First-principles data

With PET-OMAD-S (machine-learned potential), we obtain for Ta$_{2}$Ti$_{3}$Si$_{3}$ (Ama2, #40) an E$_{f}$ of -0.7 eV atom⁻¹.
Calculations on Ni$_{3}$Co$_{2}$Fe (P4mm, #99) with AM05 (remark: doubtful: it includes the strain energy of another functional's geometry) yield an E$_{f}$ of 0.0 eV atom⁻¹.
With PET-MAD-S 1.6 (machine-learned potential), we obtain for InSc$_{5}$N$_{6}$ (C2/m, #12) an E$_{f}$ of -1.8 eV atom⁻¹.
Calculations on NiAs-type VP (P6$_{3}$/mmc, #194) with DFT (r2SCAN) yield an E$_{f}$ of -0.9 eV atom⁻¹. Experimentally, it has a formation enthalpy of -255.2 kJ/mol (298 K).